Calculated properties

| formula | space group | case | method | result |
|---|---|---|---|---|
| (100) IrRu3Hf4 surface | I4/mmm, tetragonal | 9.1 Å thick film | DFT (r2SCAN) | mean nearest-neighbour distance 2.721 Å; slab thickness between the outermost nuclei 6.936 Å; shortest interatomic contact 2.635 Å |
| (100) matlockite-type cerium(III) oxychloride surface | - | 6.0 Å thick film | DFT (PBEsol) | mean nearest-neighbour distance 2.493 Å; slab thickness between the outermost nuclei 4.003 Å; shortest interatomic contact 2.224 Å |
| (100) cobalt ditelluride surface | C2/m, monoclinic | 9.6 Å thick film | DFT (r2SCAN) | mean nearest-neighbour distance 2.485 Å; slab thickness between the outermost nuclei 8.233 Å; shortest interatomic contact 2.425 Å |
| BaIrPdO6 | P312 | (11-20) surface, 7.8 Å film | DFT (PBEsol) | mean nearest-neighbour distance 1.936 Å; slab thickness between the outermost nuclei 7.822 Å; shortest interatomic contact 1.732 Å |
| In2GaV3C3Ge3 | - | sheet | DFT (r2SCAN) | mean nearest-neighbour distance 2.280 Å; thickness between the outermost atoms 4.995 Å; lattice parameter a 5.077 Å; mean separation ⟨d⟩ between indium and its 9 closest neighbors 2.954 Å; mean separation ⟨d⟩ between gallium and its 9 closest neighbors 2.871 Å |
| (110) PtRuP surface | F-43m, cubic | 3.9 Å thick film | DFT (r2SCAN) | mean nearest-neighbour distance 2.346 Å; slab thickness between the outermost nuclei 1.964 Å; shortest interatomic contact 2.329 Å |
| ZrGe | Pnma | (001) surface, 8.1 Å film | DFT (r2SCAN) | mean nearest-neighbour distance 2.723 Å; slab thickness between the outermost nuclei 6.433 Å; shortest interatomic contact 2.672 Å |
| (11-20) AgLa2Si3 surface | P-6m2, hexagonal | 8.4 Å thick film | DFT (r2SCAN) | mean nearest-neighbour distance 2.648 Å; slab thickness between the outermost nuclei 6.490 Å; shortest interatomic contact 2.367 Å |
| HfZrS3Se | C2/m | sheet, 2 layers | r²SCAN+D3(BJ) | mean nearest-neighbour distance 2.566 Å; thickness between the outermost atoms 9.003 Å; average interlayer spacing 6.074 Å |
| (11-20) SnZr4C2Se surface | P-6m2, hexagonal | 5.1 Å thick film | DFT (r2SCAN) | mean nearest-neighbour distance 2.382 Å; slab thickness between the outermost nuclei 4.298 Å; shortest interatomic contact 2.177 Å |
| (110) cubic double perovskite MoYBa2O6 surface | - | 5.9 Å thick film | DFT (r2SCAN) | mean nearest-neighbour distance 2.093 Å; slab thickness between the outermost nuclei 4.977 Å; shortest interatomic contact 1.776 Å |
| (100) Au2RhSc surface | I-4m2, tetragonal | 8.1 Å thick film | DFT (r2SCAN) | mean nearest-neighbour distance 2.729 Å; slab thickness between the outermost nuclei 6.332 Å; shortest interatomic contact 2.669 Å |